Computed values

La2FeAlO6 [R-3], ion: O, by: vacancy, directions: 3 by r²SCAN+U (on a learned potential's structures, which DFT didn't relax again where its forces were small, with any size correction from that potential's own relaxations) -> migration barrier for O by vacancies in all three directions 0.66 eV
Ni₄ZnO₅ [C2/m] by r²SCAN+U (on a learned potential's structures, which DFT didn't relax again where its forces were small, with any size correction from that potential's own relaxations) (remark: here with no correction for the supercell's size) -> migration barrier for O by vacancies in all three directions 2.61 eV
TiHf₂Sr₈Ge₅O₂₄ [I4₁/amd], ion: O, by: vacancy, directions: 3 by r²SCAN (on a learned potential's structures, which DFT didn't relax again where its forces were small, with any size correction from that potential's own relaxations) -> migration barrier for O by vacancies in all three directions 0.40 eV
rhombohedral BiAlO3 [R3c], ion: O, by: vacancy, directions: 3 by r²SCAN (on a learned potential's structures, which DFT didn't relax again where its forces were small, with any size correction from that potential's own relaxations) (remark: here with no correction for the supercell's size) -> migration barrier for O by vacancies in all three directions 0.33 eV
cadmium titanium oxide [R3c], ion: O, by: vacancy, directions: 3 by r²SCAN (on a learned potential's structures, which DFT didn't relax again where its forces were small, with any size correction from that potential's own relaxations) -> migration barrier for O by vacancies in all three directions 0.40 eV
rhombohedral mercury titanate [R3c], ion: O, by: vacancy, directions: 3 by r²SCAN (on a learned potential's structures, which DFT didn't relax again where its forces were small, with any size correction from that potential's own relaxations) -> migration barrier for O by vacancies in all three directions 0.38 eV
TaCuO₃ [R3̄c], ion: O, by: vacancy, directions: 3 by r²SCAN (on a learned potential's structures, which DFT didn't relax again where its forces were small, with any size correction from that potential's own relaxations) (remark: here with no correction for the supercell's size) -> migration barrier for O by vacancies in all three directions 0.90 eV
SrGeO3 [Pm-3m], ion: O, by: vacancy, directions: 3 by r²SCAN (on a learned potential's structures, which DFT didn't relax again where its forces were small, with any size correction from that potential's own relaxations) -> migration barrier for O by vacancies in all three directions 0.52 eV
pyrochlore yttrium dititanate, ion: O, by: vacancy, directions: 3 by r²SCAN (on a learned potential's structures, which DFT didn't relax again where its forces were small, with any size correction from that potential's own relaxations) -> migration barrier for O by vacancies in all three directions 0.45 eV
La3Fe2CrO9 [I212121], ion: O, by: vacancy, directions: 3 by r²SCAN+U (on a learned potential's structures, which DFT didn't relax again where its forces were small, with any size correction from that potential's own relaxations) -> migration barrier for O by vacancies in all three directions 0.69 eV
beryllia [F4̄3m], ion: O, by: vacancy, directions: 3 by r²SCAN (on a learned potential's structures, which DFT didn't relax again where its forces were small, with any size correction from that potential's own relaxations) -> migration barrier for O by vacancies in all three directions 2.44 eV
MoCo₃Ac₄O₁₂ [P2₁/c], ion: O, by: vacancy, directions: 3 by r²SCAN+U (on a learned potential's structures, which DFT didn't relax again where its forces were small, with any size correction from that potential's own relaxations) (remark: here with no correction for the supercell's size) -> migration barrier for O by vacancies in all three directions 0.30 eV
Cu₂Ce₇O₁₆ [Fddd], ion: O, by: vacancy, directions: 3 by r²SCAN+U (on a learned potential's structures, which DFT didn't relax again where its forces were small, with any size correction from that potential's own relaxations) (remark: here with no correction for the supercell's size) -> migration barrier for O by vacancies in all three directions 0.51 eV
VCuO₃ [R3c], ion: O, by: vacancy, directions: 3 by r²SCAN+U (on a learned potential's structures, which DFT didn't relax again where its forces were small, with any size correction from that potential's own relaxations) -> migration barrier for O by vacancies in all three directions 0.47 eV
Zn3Be13O16 [I-43m], ion: O, by: vacancy, directions: 3 by r²SCAN (on a learned potential's structures, which DFT didn't relax again where its forces were small, with any size correction from that potential's own relaxations) -> migration barrier for O by vacancies in all three directions 0.83 eV
La4Co3WO12 [P21/c], ion: O, by: vacancy, directions: 3 by r²SCAN+U (on a learned potential's structures, which DFT didn't relax again where its forces were small, with any size correction from that potential's own relaxations) (remark: here with no correction for the supercell's size) -> migration barrier for O by vacancies in all three directions 0.49 eV